RPBE//rev-vdW-DF2 gives IrCl3(a) → IrCl2(a) + Cl(a) on the Ir(111) surface with a preadsorbed silicon density of 7.8 atoms/nm² (simulation cell of 1.03 nm² in the surface plane) (remark: the surface itself rearranges; a pose with a barely broken bond is lower; an adsorbed state may be short-lived; it may split as it lands) an activation barrier from the adsorbed reactant of 0.05 eV.
r²SCAN with a full core hole predicts that an O atom (neighbours Zn at 1.89 Å (which has 3 O), Ga at 1.90 Å (5 O), In at 2.12 Å (6 O)) in amorphous In-Ga-Zn oxide (In:Ga:Zn = 2:1:3) (defect-free, quenched sample 7, 1 eV broadening, energy scale calibrated to ZnO's measured peak) (remark: such values missed their lab check; a learned potential made the glass) has an onset of the O K-edge absorption (where the cross-section reaches 0.25 Mb) of 531.75 eV, a centroid of the O K-edge absorption (over 528 to 548 eV) of 538.52 eV, a peak energy of the O K-edge absorption (1st of 4 peaks) of 533.1 eV, a peak energy of the O K-edge absorption (2nd of 4 peaks) of 536.3 eV, a peak energy of the O K-edge absorption (3rd of 4 peaks) of 538.3 eV and a peak energy of the O K-edge absorption (4th of 4 peaks) of 546.9 eV.
collision-limit rate theory on PBE0-D3(BJ)//ωB97X-D3(BJ) predicts that the homogeneous gas reaction in which Rh(CH2CHCH2)(CO)2 and Ga(CH3)3 swap ligands to yield Rh(CH3)(CO)2 and Ga(CH2CHCH2)(CH3)2 (remark: not checked against measurements; no saddle was found, and the real rate may be far lower) has a log10 of an upper bound on the rate constant in cm³ molecule⁻¹ s⁻¹ (100 °C, high-pressure limit) of -30.2, a log10 of an upper bound on the rate constant in cm³ molecule⁻¹ s⁻¹ (200 °C, high-pressure limit) of -25.4, a log10 of an upper bound on the rate constant in cm³ molecule⁻¹ s⁻¹ (300 °C, high-pressure limit) of -22.3 and a log10 of an upper bound on the rate constant in cm³ molecule⁻¹ s⁻¹ (400 °C, high-pressure limit) of -20.1.
BEEF-vdW on rev-vdW-DF2 geometries predicts that an ordered monolayer of the thiol C7H8S (R-SH → RS* + H*, R = benzyl, H* on a surface anion) on pristine AlN(10-10) (3.24 molecules/nm², 1 per cell) (remark: this kind of calculation missed its lab check; such changes were mostly too negative) has a change in work function on coating (the step in the vacuum level, with no band bending) of -0.64 eV.
HSE06 ΔSCF on r²SCAN+rVV10 geometries gives a C atom (in C5H7O2; bonded to 3 H and C; one of 2 alike) of reacted acetylacetone (enol) (split into C5H7O2 (on Y) and H (on O)) on hydroxyl-terminated bixbyite Y2O3(111) with 3.1 bridging OH groups per square nanometer (at a coverage of 0.52/nm²) (remark: not checked against measurements; other products may be lower) a core-level C 1s binding-energy shift (relative to C bonded to 3 H and C in gaseous Hacac, a mean over 2 such atoms) of -1.50 eV.
one-shot HSE06 on r²SCAN+rVV10 orbitals and geometries predicts that a Pbcn HfO2 (101) slab in vacuum (8 cation layers) (indexing cell 4.9 Å × 5.7 Å × 5.2 Å, H2O uptake of 2 per 41 Å² per side) (remark: not checked against measurements; the bare film is only metastable; sensitive to the arrangement of H) has a change in ionisation energy from the bare film (from the bulk band edge, mean of both faces) of -0.10 eV.
r2SCAN predicts that (100) cleavage with F replacing N atoms at the fracture plane in NTi in Fm-3m (F sheet, 2.79 per nm² or 1 per 4 primitive cells of the plane, charge-balanced cell, separation between atomic planes 2.12 Å apart, outermost atoms Ti and N on either side) (remark: not checked against measurements) has a change in the relaxed work of separation per F atom (its segregation energy from the crystal to the new surface, negative if it embrittles) of -0.81 eV, a relative change in the relaxed work of separation (from the pure crystal's) of -12.2 % and a relaxed work of separation (both faces together) of 2.60 J/m².
CCSD(T)//ωB97X-D3(BJ) predicts that the gas-phase protolysis VCl4 + HI → VCl3I + HCl (remark: the same calculation in ωB97M-V missed its lab check on activation energies; its basis overbinds saddles with such heavy atoms, so the barrier is probably too low) has an activation enthalpy at 298 K (from separated reactants, doublet path) of 65.8 kJ/mol.
RPBE on r²SCAN geometries gives Sb in solid solution in Mo in Im-3m (remark: the same calculation in r2SCAN missed its lab check on differences between solutes) an equilibrium activation energy of diffusion by vacancies, from its most stable site of 3.81 eV.
HSE06 on r²SCAN geometries gives an O atom (of a hydroxyl; neighbours Zn at 2.00 Å (which has 4 O), Zn at 2.03 Å (4 O), Zn at 2.11 Å (4 O); H at 0.986 Å; 0.99 Å from the defect) at interstitial H (charge -1; as a hydroxyl; nearest metals Zn at 2.4 Å, Zn at 2.5 Å, Zn at 2.5 Å, Ga at 2.5 Å and Zn at 2.9 Å) in a-In–Ga–Zn–O with cation ratio In:Ga:Zn = 1:1:2 (remark: such values missed their lab check; a learned potential made the glass; it may ionize in a larger cell; metals trap two of the electrons, and in HSE06 such forms are almost never as stable as charge +1) a quadrupole coupling C_Q of ¹⁷O of -4.23 MHz and a field-gradient asymmetry η of 0.34.
ωB97M-V//r²SCAN+rVV10 predicts that the reaction GaCl3(g) → GaCl2* + Cl* (dissociative adsorption; GaCl2 goes to the As atom and Cl to the Ga atom) at two bonded surface atoms (bare Ga and bare As) on clean GaAs(110) surface (1.35 nm² slab cell) (remark: not checked against measurements) has an adsorption energy before reaction (negative if bound) of -2.27 eV and a reaction energy (from the separated reactants to the product) of -1.82 eV.
G0W0@ωB97X-D3(BJ)//ωB97X-D3(BJ) predicts that gaseous GeF3I (name: trifluoroiodogermane) has a binding energy of occupied level 7 (counted from the highest, with levels of like energy grouped) of 20.0 eV.
PBEsol on r²SCAN geometries predicts that a Ti dopant on a Mo site (Ti_{Mo}) in MoP in P-6m2 (rich limits from the elemental reference phases or the onset of spontaneous vacancy formation, neglecting secondary compound phases) (remark: not checked against measurements) has a solution energy (Mo-rich, Ti from bulk Ti) of -0.92 eV and a solution energy (P-rich, Ti from bulk Ti) of -2.44 eV.
HSE06 ΔSCF predicts that an O atom (bonded to 1 Si at 1.66 Å and 1 P at 1.66 Å with an angle of 151°; bonded to the added P; 0.1 Å into the Si0.5Ge0.5 from the Si0.5Ge0.5/SiO2 interface at the channel's upper face) at a Si dangling bond (backed by one Ge, one O and one Si) with P in place of the Si (charge 0; 0.5 Å into the Si0.5Ge0.5 from the Si0.5Ge0.5/SiO2 interface at the channel's upper face) in a stack of HfO2/SiO2 on Si0.5Ge0.5(001) strained to Si (remark: atoms' shifts narrowly missed their lab check; one small model of the interface; the alloy is an ordered stand-in) has a core-level O 1s binding-energy shift (relative to the same atom without the defect) of 0.09 eV.
PBEsol on rescaled r²SCAN geometries predicts that an interstitial Ar atom (Ar_{i}) in CW in P-6m2 (Ar kicks one C atom off its site and occupies it, Ar pressure of 1 bar, assuming no compound formation) (remark: not checked against measurements; the small cell strains the interstitial, raising its energy) has a log10 of the solubility in Ar atoms per host atom (100 °C) of -218.5, a log10 of the solubility in Ar atoms per host atom (400 °C) of -124.3 and a log10 of the solubility in Ar atoms per host atom (800 °C) of -80.6.
r²SCAN on HSE06 geometries gives Mn on Ga's site next to Sn on Ga's site in wurtzite GaN in P63mc (charge 0, spin 5/2, about C1 symmetry, nucleus: Sn with 4 N at 2.00 to 2.05 Å, part of the defect, 3.24 Å from the atom with the most spin) (remark: the isotropic part lacks core polarization) an isotropic ¹¹⁹Sn hyperfine coupling a of -33.4 MHz and an axial ¹¹⁹Sn hyperfine coupling b (A∥ = a + 2b) of -1.17 MHz.
RPBE//r²SCAN+rVV10 predicts that the removal of one surface atom as RhBr3(g) on Br/Rh(111) with 8.0 Br atoms nm⁻² adsorbed on the originally clean surface (lateral cell area of 0.75 nm²) (remark: not checked against measurements; an upper bound; r2SCAN+rVV10's magnetism here may be an artefact) has a removal energy (at the easiest site found, with any ligands taken from the surface) of 2.20 eV.
PBEsol ΔSCF on r²SCAN geometries gives the H–vacancy complex (H_{i}–V_{C}) in C in Fd-3m (charge -3, atom: C with 3 C at 1.48 Å, 1.7 Å from the defect) (remark: such values missed their lab check; one k-point can split like atoms by about 0.3 eV) a core-level C 1s binding-energy shift (relative to the perfect crystal) of -5.90 eV.
HSE06-D3(BJ)//r²SCAN+rVV10 gives the etch step (*CH2)(*O)2SiF + HF(g) + NH3(g) → (*CH2)(*O)SiF2 + *OH + NH3(g) (HF breaking the Si-O back bond, with NH3 as the proton's relay; CH2 in place of one of the site's O neighbours) on hydroxylated (101) face of α-cristobalite (SiO2) bearing 4.9 Q³ silanols per nm² (periodic slab with a lateral area of 1.63 nm²) (remark: r2SCAN+rVV10 missed its lab check on barriers; a higher saddle may lie on the way; a proton is already shared or passed in the adsorbed state) an activation barrier (from the adsorbed state) of 1.45 eV.
PBEsol gives the band of the symmetric stretch of H bonded to two B (the higher in wavenumber of 2 such; one mode per cell) at the reacting site after the step Si-H* + B2H6 → Si-B2H5* + H2 on Si(100)-(2×1), with one H on each dimer atom (1.2 nm² cell) (remark: not checked against measurements; the product may have lower forms; rough, from few k-points) an infrared intensity (per cell, summed over both in-plane directions) of 12 km/mol.
transition-state theory on r²SCAN+rVV10 predicts that the reaction Ge-Ge + HF → Ge-F + H-Ge of one molecule with one Ge-Ge bond in amorphous GeSe (at one 2.53 Å bond picked as typical, with the attacked Ge bonded to 2 Se and 2 Ge, and the leaving Ge to 2 Se and 2 Ge at angles of 95°, 108° and 139° to the bond) (remark: not checked against measurements; a learned potential made the glass; no tunnelling or back reaction) has a log10 of the prefactor in s⁻¹ (including the zero-point term, 900 °C) of 13.4.
r2SCAN gives As substituting for the Si of a Si dangling bond with three N back-bonds near the interface of Si3N4 on the polar faces of Al0.25Ga0.75N (1.0 Å inside the a-Si3N4 layer, measured from interface 2 with the N-face (000-1) of Al0.25Ga0.75N) (remark: one site in one model; shallow levels aren't counted; includes a wider rearrangement of the stack) a stable charge with the Fermi level at the VBM of Al0.25Ga0.75N of 1 e and a stable charge with the Fermi level at the CBM of Al0.25Ga0.75N of -1 e.
HSE06 gives an O vacancy with added H and OH near the interface of nitrided SiO2 on the polar faces of 4H-SiC (0.9 Å into the amorphous SiO2 from interface 1, the Si face, (0001), of 4H-SiC against nitrided SiO2) (remark: one site in one model; a lower structure may be missing; its rebonding leaves an atom further out short of a bond; the defect moves or rebonds away from this site; not checked against measurements) a binding energy (positive if bound) relative to a free H atom and a free OH radical (charge +1 before and after) of 6.78 eV.
PBEsol on HSE06 geometries gives N on O's site next to Y on Ge's site in alpha-quartz GeO2 in P3121 (charge 0, spin 1, about C1 symmetry, nucleus: Ge with 3 O at 1.74 Å and 1 N at 1.87 Å, 1.87 Å from the atom with the most spin) a quadrupole coupling eQVzz/h of ⁷³Ge of -13.4 MHz and a net spin on the atom (in its Voronoi cell) of 0.007 electrons.
harmonic transition-state theory on optB88-vdW//rev-vdW-DF2 predicts that the reaction AlH3(N(CH3)3)* → AlH3* + N(CH3)3* on Al-terminated θ-CuAl2(001) precovered with 2.2 Me-amd per nm² (1.83 nm² cell, Me-amd: N,N'-dimethylacetamidinate) (remark: the same calculation in rev-vdW-DF2 missed its lab check on clean surfaces' barriers; the layer has a lower arrangement that the search missed; the layer rearranges into a higher form than its reference, and a lower one may exist; no saddle, and the path may rise further; may be too fast, as any rise to the separated fragments isn't counted) has a log10 of the forward rate constant in s⁻¹ (200 °C) of 1.7, a log10 of the forward rate constant in s⁻¹ (300 °C) of 3.6, a log10 of the forward rate constant in s⁻¹ (400 °C) of 5.0 and a log10 of the reaction probability per collision from the gas (300 °C, if the layer doesn't block it) of -3.6.
HSE06 gives the vacancy–Mg complex (V_{O}–Mg_{Zr}) in monoclinic O2Zr in P2_1/c (charge -1, spin 1/2, on the O site with 3 Zr at a mean 2.09 Å, about C1 symmetry, nucleus: Mg with 6 O at 2.04 to 2.36 Å, part of the defect, 4.22 Å from the atom with the most spin) (remark: the isotropic part lacks core polarization) an isotropic ²⁵Mg hyperfine coupling a of -2.45 MHz and an axial ²⁵Mg hyperfine coupling b (A∥ = a + 2b) of -0.35 MHz.
PW6B95-D3(BJ)//ωB97X-D3(BJ) gives the reactant-side complex (gas-phase ligand exchange, InF3 + BBr3 → InBrF2 + BBr2F) (multiplicity = 1) (remark: not checked against measurements) an enthalpy at 298 K relative to the separated reactants of -45.7 kJ/mol.
r2SCAN gives an In atom (bonded to 6 O; 3.35 Å from the defect) at an O vacancy holding two H (charge 0; as two H on metals; the missing O was bonded to 2 Ga and 2 Zn; nearest metals Zn at 1.9 Å, Ga at 2.0 Å, Ga at 2.1 Å, Zn at 2.4 Å and Zn at 3.4 Å) in a-In–Ga–Zn–O with cation ratio In:Ga:Zn = 1:3:2 (remark: such values missed their lab check, which had only other elements; a learned potential made the glass) a quadrupole coupling C_Q of ¹¹⁵In of 222 MHz and a field-gradient asymmetry η of 0.56.
r2SCAN gives a Ga atom (bonded to 4 O at 1.82 to 1.89 Å) (the lower in coupling of 2 such) in amorphous Ga-Zn oxide (Ga:Zn = 1:2) (defect-free, quenched sample 7) (remark: such values missed their lab check; a learned potential made the glass) a quadrupole coupling C_Q of ⁷¹Ga of 13.9 MHz and a field-gradient asymmetry η of 0.69.
rev-vdW-DF2 gives Nb_6/ML-MoTe2 (ML = monolayer) (not reacted with the substrate) (remark: the same calculation in r2SCAN+rVV10 missed its lab check; the flat form isn't level) an energy of the heaped or upright form less the flat-lying form of -2.16 eV.
BEEF-vdW + harmonic transition-state theory on rescaled rev-vdW-DF2 geometries and vibrations predicts that outward diffusion of O at the Ni/Si-terminated NiSi(010) surface (axes b < a < c, 1.7 O atoms/nm², from its most stable site up to 2.15 Å deep to that on the surface) (remark: not checked against measurements; a whole plane shifted sideways, so it may depend on the slab's size; a lower route may have been missed; rough, as the saddle is mainly a motion of other atoms) has a log10 of the rate constant in s⁻¹ (200 °C) of 6.5, a log10 of the rate constant in s⁻¹ (300 °C) of 7.6 and a log10 of the rate constant in s⁻¹ (400 °C) of 8.4.
r²SCAN+rVV10 predicts that the ligand transfer F* + Ga(NMe2)3 → NMe2* + GaF(NMe2)2, which hands NMe2 to a top Al atom (originally bonded to 4 F and 2 O) on amorphous-state AlOF (lateral cell area of 1.39 nm²) (remark: this method missed its lab check on barriers; a higher saddle may lie on the way; a lower path may exist; one site of one small amorphous model; the barrier may be largely the molecule's release from another site; the starting site has a lower form) has an activation barrier (from the adsorbed state) of 3.41 eV, a transition-state energy (relative to the separated reactants) of -0.06 eV, a reverse barrier (from the adsorbed products) of 2.04 eV and an overall barrier (largest rise from any state to a later one, desorption included) of 3.49 eV.